Calculated properties

| Formula | Space group | Case | Functional | Remark | Result |
|---|---|---|---|---|---|
| tetragonal Fe8Zn | #139 | - | HSE | doubtful: it includes the strain energy of another functional's geometry | E_form 0.02 eV/atom |
| tetragonal Pd4Ag3Ga (100) surface | #139 | 8.3 Å thin film | HSE | - | DOS within ~0.2 eV of E_F 0.218 states/eV per atom |
| YHf4Co5 | P4/mmm | - | MACE-MPA-0 (machine-learned potential) | - | lowest ω_opt(Γ) (< 0 if imaginary) 36.01 1/cm |
| CaF2 | Fm-3m | Nb substituting for Ca, 1 in 8 | WC | - | total magnetization of the cell 1 μB; highest spin magnetic moment among all atomic sites 0.576 μB |
| tetragonal La2Sb (100) surface | #139 | 6.9 Å thin film | GGA-PBEsol | - | surface formation energy 0.93 J/m^2 |
| hexagonal chromium titanium aluminum carbide | #194 | - | r²SCAN | - | DOS within ~0.4 eV of E_F 0.473 states/eV per atom; spin polarisation of the electronic states near the Fermi level 38.53 %; highest spin magnetic moment among all atomic sites 1.805 μB |
| rhombohedral MgZr3 | #166 | - | optPBE-vdW | - | DOS within ~0.2 eV of E_F 1.193 states/eV per atom; avg. Fermi velocity v_F 3.510 10⁵ m/s |
| tetragonal Mg3HfZr12 | #123 | - | GGA-PBEsol | - | DOS within ~0.4 eV of E_F 1.091 states/eV per atom |
| monoclinic Sn4Ge4SSe7 | #6 | neutral vacancy on the tin sublattice (site 2 of 3), 32-atom simulation cell | TASK | - | calculated max. energy gap near E_F 0.519 eV; calculated electronic gap between occupied and empty levels 0.519 eV |
| tetragonal Ir2PdGa3 | #123 | - | WC | doubtful: it includes the strain energy of another functional's geometry | E_form -0.48 eV/atom |
| rhombohedral Bi6TeO12 | #148 | sulfur-on-oxygen substitution (next to 1 Te), 1 of 24 replaced | DFT-LDA | doubtful: it includes the strain energy of another functional's geometry | ΔE_sub 3.09 eV |
| monoclinic Zr2TaWC4 | #10 | - | vdW-DF-C09 | - | DOS within ~0.4 eV of E_F 0.303 states/eV per atom |
| YZr2Zn | P4mm | (110) surface, 9.3 Å film | r2SCAN+SOC | doubtful: it includes the strain energy of another functional's geometry | surface formation energy 1.31 J/m^2 |
| rhombohedral Sn2Ge3Se2Te3 | #160 | - | TPSSh | - | calculated max. energy gap near E_F 0.535 eV; calculated electronic gap between occupied and empty levels 0.535 eV |
| ZnAl3 | P4/mmm | (110) surface, 8.0 Å film | rMS-RPBEl | - | WF 4.38 eV |
| SnHg3Se4 | I-42m | (100) surface, 6.3 Å film | GGA-PBEsol | - | surface formation energy 0.29 J/m^2 |
| monoclinic SrMn2F6 (010) surface | #12 | 4.1 Å thin film | HSEsol | not the ground state | magnetic moment per atom 1.11 Bohr magnetons per atom |
| orthorhombic Mn2PtNi9 | #65 | neutral platinum on the nickel site (site 4 of 4), 24-atom simulation cell | TM | - | DOS within ~0.4 eV of E_F 1.061 states/eV per atom; spin polarisation of the electronic states near the Fermi level -28.91 %; total magnetization of the cell 25.79 μB; highest spin magnetic moment among all atomic sites 3.430 μB |
| orthorhombic ReFeP (010) surface | #62 | 5.6 Å thin film | TM | - | magnetic moment per atom 0.29 Bohr magnetons per atom |
| tetragonal Al3NP2 | #115 | silicon-on-phosphorus substitution (site 3 of 3), 1 of 16 replaced | AK13 | doubtful | total magnetization of the cell 0.335 μB; highest spin magnetic moment among all atomic sites 0.088 μB |
| tetragonal YTi2Rh2 | #139 | - | HSE | - | DOS within ~0.4 eV of E_F 0.732 states/eV per atom |
| rhombohedral GeSi3C | #160 | - | r²SCAN | - | a 3.588 Å; lattice constant c 44.87 Å |
| NbTi3O8 | Cm | neutral Ti vacancy (site 1 of 3), 36-atom cell | GGA-PBEsol | - | DOS within ~0.4 eV of E_F 0.402 states/eV per atom |
| iron arsenide | - | thin film exposing the (001) face, ≈9 Å thick, As → Sb substitution at the outermost As sites | HISS | - | DOS within ~0.2 eV of E_F 0.157 states/eV per atom; spin polarisation of the electronic states near the Fermi level 66.44 %; highest spin magnetic moment among all atomic sites 2.970 μB |